CuAuInAlTe4 (I-4) (-1.6% biaxial strain in the (110) plane) was studied in optPBE-vdW, where its ΔE vs. the undeformed cell equals 3.972 meV/atom and its mean in-plane stress (negative in compression) equals -1.244 GPa.

Within DFT-LDA, Pt2Ni3TiAl6 (Amm2) (+0.75% uniaxial strain along [100]) (remark: doubtful: the average over energy may be far from the value at the Fermi level itself, and can even change the other way) is found to have a DOS within ~0.4 eV of E_F of 0.475 states/eV per atom.

Within SevenNet-l3i5 (machine-learned potential), monoclinic PbGe2F6 (C2/m) (remark: doubtful: it relaxed to a cell whose proportions differ from the given one's by over 8%) is found to have a mean atomic volume of 18.2 Å3/atom.

trigonal Sc3TiSn2N2 (P3m1) was studied in r2SCAN+D3(BJ)-ATM, where its mean atomic volume equals 16.1 Å3/atom.